compound, case, functional, remark, result
amorphous Ga-Zn-O with Ga:Zn = 1:2, "Zn atom (bonded to 4 O; 3.62 Å from the defect) at an O vacancy holding one H (charge -1; as H on metal; the missing O was bonded to 2 Ga and 1 Zn; nearest metals Ga at 1.6 Å, Ga at 1.7 Å, Zn at 2.1 Å, Zn at 2.6 Å and Zn at 3.5 Å)", r2SCAN, "not checked against measurements; a learned potential made the glass; metals trap two of the electrons, and in HSE06 such forms are almost never as stable as charge +1; without the cell's charged background, about 0.2 eV higher per unit of positive charge; with the core hole its sign may differ", initial-state Zn 1s binding-energy shift (relative to its element's mean in the defect-free film) -0.08 eV; initial-state Zn 1s binding-energy shift (relative to the same atom without the defect) -0.12 eV
amorphous form of InGaZnO4, "Zn atom (bonded to 4 O; to 5 O without the defect; 2.14 Å from the defect) at an O vacancy (charge +2; the missing O was bonded to 1 In, 1 Ga and 1 Zn; nearest metals Ga at 2.1 Å, Zn at 2.1 Å, In at 2.5 Å, Ga at 3.0 Å and Zn at 3.4 Å)", r2SCAN, "not checked against measurements; a learned potential made the glass; without the cell's charged background, about 0.2 eV higher per unit of positive charge; with the core hole its sign may differ", initial-state Zn 1s binding-energy shift (relative to its element's mean in the defect-free film) 0.46 eV; initial-state Zn 1s binding-energy shift (relative to the same atom without the defect) 0.62 eV
"In-Ga-Zn oxide (amorphous, 2:1:2 metal atomic ratio)", "Zn atom (bonded to 4 O; 2.38 Å from the defect) at interstitial H (charge -1; as a hydroxyl; nearest metals Zn at 2.4 Å, Ga at 2.5 Å, Ga at 2.6 Å, In at 2.8 Å and Ga at 2.8 Å)", r2SCAN, "not checked against measurements; a learned potential made the glass; the structure isn't a minimum in HSE06; it may ionize in a larger cell; metals trap two of the electrons, and in HSE06 such forms are almost never as stable as charge +1; includes a lasting rearrangement of the glass; without the cell's charged background, about 0.2 eV higher per unit of positive charge; with the core hole its sign may differ", initial-state Zn 1s binding-energy shift (relative to its element's mean in the defect-free film) 0.33 eV; initial-state Zn 1s binding-energy shift (relative to the same atom without the defect) 0.10 eV
amorphous In-Ga-Zn oxide (In:Ga:Zn = 1:3:6), "Zn atom (bonded to 3 O; 3.74 Å from the defect) at interstitial H (charge -1; as H on metal; nearest metals Ga at 1.7 Å, Zn at 1.8 Å, Ga at 2.2 Å, Ga at 2.6 Å and In at 3.5 Å)", r2SCAN, "not checked against measurements; a learned potential made the glass; usually not the lowest form at this charge; without the cell's charged background, about 0.2 eV higher per unit of positive charge; with the core hole its sign may differ", initial-state Zn 1s binding-energy shift (relative to its element's mean in the defect-free film) 0.22 eV; initial-state Zn 1s binding-energy shift (relative to the same atom without the defect) -0.06 eV
amorphous In-Zn-O with In:Zn = 1:3, "Zn atom (neighbours O at 2.01, 2.13, 2.15, 2.26 and 2.34 Å; H at 1.71 Å; nearest metal Zn at 2.82 Å; 1.71 Å from the defect) at interstitial H (charge -1; as H on metal; nearest metals Zn at 1.7 Å, Zn at 1.7 Å, In at 2.6 Å, Zn at 2.8 Å and Zn at 3.0 Å)", r2SCAN, "not checked against measurements; a learned potential made the glass; usually not the lowest form at this charge; includes a lasting rearrangement of the glass; without the cell's charged background, about 0.2 eV higher per unit of positive charge; with the core hole its sign may differ", initial-state Zn 1s binding-energy shift (relative to its element's mean in the defect-free film) -0.11 eV; initial-state Zn 1s binding-energy shift (relative to the same atom without the defect) 0.27 eV
"In-Ga-Zn oxide (amorphous, 2:2:1 metal atomic ratio)", "Zn atom (neighbours O at 1.98, 1.99 and 2.23 Å; H at 1.65 Å; nearest metal Ga at 3.10 Å; 1.65 Å from the defect) at interstitial H (charge -1; as H on metal; nearest metals Zn at 1.6 Å, In at 2.0 Å, In at 3.3 Å, Ga at 3.4 Å and In at 3.6 Å)", r2SCAN, "not checked against measurements; a learned potential made the glass; usually not the lowest form at this charge; includes a lasting rearrangement of the glass; without the cell's charged background, about 0.2 eV higher per unit of positive charge; with the core hole its sign may differ", initial-state Zn 1s binding-energy shift (relative to its element's mean in the defect-free film) 0.55 eV; initial-state Zn 1s binding-energy shift (relative to the same atom without the defect) 0.08 eV
amorphous In-Ga-Zn oxide (In:Ga:Zn = 5:1:6), "Zn atom (bonded to 4 O; 3.87 Å from the defect) at an O vacancy holding one H (charge +1; as H on metal; the missing O was bonded to 2 In and 2 Zn; nearest metals Zn at 2.2 Å, In at 2.2 Å, Zn at 2.6 Å, Zn at 2.6 Å and In at 2.7 Å)", r2SCAN, "not checked against measurements; a learned potential made the glass; without the cell's charged background, about 0.2 eV higher per unit of positive charge; with the core hole its sign may differ", initial-state Zn 1s binding-energy shift (relative to its element's mean in the defect-free film) -0.11 eV; initial-state Zn 1s binding-energy shift (relative to the same atom without the defect) 0.04 eV
amorphous In-Ga-Zn oxide (In:Ga:Zn = 2:1:3), "Zn atom (bonded to 4 O; 3.46 Å from the defect) at an O vacancy holding two H (charge +2; as one H on metal and a hydroxyl; the missing O was bonded to 1 In and 2 Zn; nearest metals Zn at 1.9 Å, In at 2.2 Å, Zn at 2.4 Å, In at 3.1 Å and Zn at 3.6 Å)", r2SCAN, "not checked against measurements; a learned potential made the glass; without the cell's charged background, about 0.2 eV higher per unit of positive charge; with the core hole its sign may differ", initial-state Zn 1s binding-energy shift (relative to its element's mean in the defect-free film) 0.05 eV; initial-state Zn 1s binding-energy shift (relative to the same atom without the defect) 0.10 eV
"In-Ga-Zn oxide (amorphous, 3:1:2 metal atomic ratio)", "Zn atom (neighbours O at 1.89, 1.97 and 2.07 Å; H at 1.62 Å; nearest metal Zn at 2.62 Å; 1.62 Å from the defect) at an O vacancy holding two H (charge 0; as two H on metals; the missing O was bonded to 2 In, 1 Ga and 1 Zn; nearest metals In at 2.1 Å, In at 2.1 Å, Ga at 2.3 Å, Zn at 2.8 Å and Ga at 3.3 Å)", r2SCAN, not checked against measurements; a learned potential made the glass; includes a lasting rearrangement of the glass; with the core hole its sign may differ, initial-state Zn 1s binding-energy shift (relative to its element's mean in the defect-free film) 0.07 eV; initial-state Zn 1s binding-energy shift (relative to the same atom without the defect) 0.56 eV
amorphous In-Zn-O with In:Zn = 2:1, "Zn atom (neighbours O at 1.92, 2.05, 2.08, 2.10 and 2.11 Å; nearest metal Zn at 2.97 Å), defect-free, quenched sample 1", r2SCAN, not checked against measurements; a learned potential made the glass, initial-state Zn 1s binding-energy shift (relative to its element's mean in the defect-free film) -0.62 eV
amorphous Ga-Zn-O with Ga:Zn = 1:5, "Zn atom (bonded to 4 O; 3.46 Å from the defect) at interstitial H (charge -1; as H on metal; nearest metals Zn at 1.6 Å, Zn at 2.7 Å, Zn at 2.8 Å, Zn at 3.0 Å and Zn at 3.2 Å)", r2SCAN, "not checked against measurements; a learned potential made the glass; usually not the lowest form at this charge; includes a lasting rearrangement of the glass; without the cell's charged background, about 0.2 eV higher per unit of positive charge; with the core hole its sign may differ", initial-state Zn 1s binding-energy shift (relative to its element's mean in the defect-free film) -0.15 eV; initial-state Zn 1s binding-energy shift (relative to the same atom without the defect) 0.05 eV
amorphous In-Zn-O with In:Zn = 1:5, "Zn atom (bonded to 4 O; 2.39 Å from the defect) at interstitial H (charge -1; as a hydroxyl; nearest metals Zn at 2.4 Å, Zn at 2.5 Å, In at 2.6 Å, Zn at 2.7 Å and In at 2.9 Å)", r2SCAN, "not checked against measurements; a learned potential made the glass; it may ionize in a larger cell; metals trap two of the electrons, and in HSE06 such forms are almost never as stable as charge +1; without the cell's charged background, about 0.2 eV higher per unit of positive charge; with the core hole its sign may differ", initial-state Zn 1s binding-energy shift (relative to its element's mean in the defect-free film) -0.14 eV; initial-state Zn 1s binding-energy shift (relative to the same atom without the defect) -0.39 eV
amorphous Ga-Zn oxide (Ga:Zn = 2:1), "Zn atom (bonded to 5 O; 2.85 Å from the defect) at interstitial H (charge +1; as a hydroxyl; nearest metals Ga at 2.4 Å, Ga at 2.5 Å, Zn at 2.8 Å, Zn at 2.9 Å and Zn at 3.3 Å)", r2SCAN, "not checked against measurements; a learned potential made the glass; includes a lasting rearrangement of the glass; without the cell's charged background, about 0.2 eV higher per unit of positive charge; with the core hole its sign may differ", initial-state Zn 1s binding-energy shift (relative to its element's mean in the defect-free film) -0.50 eV; initial-state Zn 1s binding-energy shift (relative to the same atom without the defect) -0.07 eV
amorphous In-Ga-Zn oxide (In:Ga:Zn = 1:1:4), "Zn atom (bonded to 4 O; 3.54 Å from the defect) at interstitial H (charge +1; as a hydroxyl; nearest metals Zn at 2.3 Å, Zn at 2.5 Å, Zn at 2.5 Å, In at 2.6 Å and Ga at 2.7 Å)", r2SCAN, "not checked against measurements; a learned potential made the glass; without the cell's charged background, about 0.2 eV higher per unit of positive charge; with the core hole its sign may differ", initial-state Zn 1s binding-energy shift (relative to its element's mean in the defect-free film) -0.33 eV; initial-state Zn 1s binding-energy shift (relative to the same atom without the defect) 0.03 eV
"In-Ga-Zn oxide (amorphous, 2:1:1 metal atomic ratio)", "Zn atom (bonded to 4 O; 2.56 Å from the defect) at interstitial H (charge +1; as a hydroxyl; nearest metals Ga at 2.5 Å, Zn at 2.6 Å, In at 2.7 Å, Zn at 2.8 Å and In at 3.0 Å)", r2SCAN, "not checked against measurements; a learned potential made the glass; includes a lasting rearrangement of the glass; without the cell's charged background, about 0.2 eV higher per unit of positive charge; with the core hole its sign may differ", initial-state Zn 1s binding-energy shift (relative to its element's mean in the defect-free film) 0.28 eV; initial-state Zn 1s binding-energy shift (relative to the same atom without the defect) 0.02 eV
amorphous Ga-Zn-O with Ga:Zn = 5:1, "Zn atom (bonded to 4 O; to 5 O without the defect; 3.02 Å from the defect) at interstitial H (charge +1; as a hydroxyl; nearest metals Ga at 2.5 Å, Ga at 2.5 Å, Zn at 2.5 Å, Zn at 2.5 Å and Ga at 2.6 Å)", r2SCAN, "not checked against measurements; a learned potential made the glass; includes a lasting rearrangement of the glass; without the cell's charged background, about 0.2 eV higher per unit of positive charge; with the core hole its sign may differ", initial-state Zn 1s binding-energy shift (relative to its element's mean in the defect-free film) 0.01 eV; initial-state Zn 1s binding-energy shift (relative to the same atom without the defect) 0.01 eV